[DFT (PBEsol)] Ge2N4Si [Pm, no. 6]: cell length a = 7.904 Å, lattice parameter b = 3.023 Å, length of lattice vector c = 7.909 Å, volumetric mass density = 4.653 g/cm³, average nearest-neighbour interatomic distance = 1.785 Å, conventional-cell β = 120.0 °
[DFT (PBEsol)] C4HfNbTa2 [I4/mmm, no. 139], ε_biax = +2.25% in the (110) plane, all other strains zero: density of electronic states g(E) within roughly 0.2 eV on either side of the Fermi level = 0.302 states/eV per atom, ΔE vs. the undeformed cell = 25.52 meV per atom, mean in-plane normal stress in the tension-positive convention = 15.68 GPa
[r2SCAN meta-GGA] AgCrSeTe [R3m, no. 160], ε_biax = +3% in the (0001) plane, all other strains zero: calculated band gap = 0.00 eV
[DFT (PBEsol)] SnSe2, sheet: ionization energy = 5.98 eV
[PET-OMAD-S (machine-learned potential)] delafossite AgInO2 [R-3m, no. 166], ε_biax = -3.6% in the (10-10) plane, all other strains zero: softest optical mode frequency at q = 0 (negative if unstable) = 68.56 1/cm
[DFT (PBEsol)] AgAl [P3m1]: volumetric mass density = 6.859 g/cm³, average nearest-neighbour interatomic distance = 2.720 Å, cell length a = 2.925 Å, length of lattice vector c = 8.813 Å, average of the 12 shortest interatomic distances from the Ag site = 2.865 Å
[DFT-LDA] Co3Mn [Pm-3m, no. 221]: volume = 9.8 Å3/atom
[DFT (PBEsol)] GaNiSn [I4mm, no. 107]: formation energy = -0.07 eV/atom
[DFT (PBE)] CaNb2O6Sr [P4/mmm, no. 123]: volume = 13.2 Å3/atom
[r2SCAN meta-GGA] GePb3C3Sn [Pmm2], -2.25% uniaxial strain along [100], other dimensions held (remark: doubtful): ΔE vs. the undeformed cell = 5.101 meV per atom
[r2SCAN meta-GGA] BrFMg [P6_3/mmc, no. 194], under uniaxial strain of +2.4% in the [1-100] direction: hole effective mass (harmonic mean over directions) = 1.646 m_e, ΔE vs. the undeformed cell = 0.231 meV per atom, uniaxial stress (tension positive) = 0.148 GPa
[r2SCAN meta-GGA] Ba3S6W [Fm-3m, no. 225]: volumetric mass density = 4.506 g/cm³, average nearest-neighbour interatomic distance = 2.689 Å, cell length a = 10.51 Å, average S-site bond length (first coordination sphere) = 2.364 Å
[DFT (PBEsol)] S3SeZn4 [P3m1, no. 156]: cell length a = 3.835 Å, length of lattice vector c = 12.57 Å, volumetric mass density = 4.530 g/cm³, average nearest-neighbour interatomic distance = 2.334 Å, smallest first-neighbour distance of zinc = 2.316 Å, maximum distance from Zn to its first-shell neighbors = 2.438 Å
[SevenNet-0+D3(BJ) (machine-learned potential)] Al2HfO6Sr [Imm2, no. 44]: softest optical mode frequency at q = 0 (negative if unstable) = -187.5 1/cm
[DFT (PBE)] Si2TiZr [Pmn2_1, no. 31], (010)-plane biaxial strain: +0.8%: cell length a = 3.757 Å, lattice parameter b = 6.728 Å, length of lattice vector c = 5.225 Å, volumetric mass density = 4.910 g/cm³, average nearest-neighbour interatomic distance = 2.558 Å, smallest first-neighbour distance of zirconium = 2.721 Å
[DFT (PBE)] MgO2Zn [Cm, no. 8], Cm site ordering, fraction of unlike pairs = 50%: volume = 12.3 Å3/atom
[SevenNet-l3i5+D3(BJ) (machine-learned potential)] La2CH2 [I-4m2, no. 119], P = 8 GPa: volume = 20.3 Å3/atom
[GW (G0W0 from PBE)] AlAsInSb [R3m, no. 160]: calculated band gap = 0.66 eV
[rigid-ion Morse (force field)] MgZn5O6 [R3]: volume = 11.7 Å3/atom
[r2SCAN meta-GGA] rhombohedral BaO3Ti: electron band mass = 0.95 m_e; vs lab value: BaO3Ti (P4mm): electron mass = 6.5 m_e (n-type)
[r2SCAN meta-GGA] HfSi4Ti2V [Pmm2, no. 25]: volume = 15.2 Å3/atom
[DFT (PBEsol)] NbSi6W2 [Fmmm, no. 69], under uniaxial strain of -2% in the [001] direction: maximum distance from W to its first-shell neighbors = 2.655 Å, average transverse strain = 0.285 %
[DFT (PBEsol)] CeRu2Si2 [I4/mmm, no. 139], under uniaxial strain of -2% in the [100] direction: density of electronic states g(E) within roughly 0.2 eV on either side of the Fermi level = 1.131 states/eV per atom, degree of spin polarisation around EF = 12.63 %, max. atomic spin moment ms = 0.130 Bohr magnetons, ΔE vs. the undeformed cell = 3.190 meV per atom, uniaxial stress (tension positive) = -2.917 GPa
[DFT (PBEsol)] C2VZr [R-3m, no. 166]: density of electronic states g(E) within roughly 0.2 eV on either side of the Fermi level = 0.433 states/eV per atom, mean magnitude of the group velocity on the Fermi surface = 4.101 10⁵ m/s